Compound & Space group & Method & V/N [Å3/atom] \\
\hline
CrMoAs2 & Pmc21 & r2SCAN & 15 \\